Al3Ga3As4Sb2 (space group Cm) / PBE / heat of formation -0.31 eV/atom
monoclinic TaWGe₂Si₂ (space group Cm, No. 8) / WC / electronic density of states near the Fermi level (within about 0.4 eV) 0.262 states/eV per atom